Computed values

wurtzite BP, +1.5% strain applied along the [11-20] axis | GFN1-xTB (tight binding) | total energy per atom referenced to zero strain: 2.783 meV atom⁻¹ | σ (uniaxial, tension positive): 4.926 GPa